* O6Sb2W [Pmn21]: a switching path (energies and Berry phases in r2SCAN) ideal polarisation reversal field 11.4 MV/cm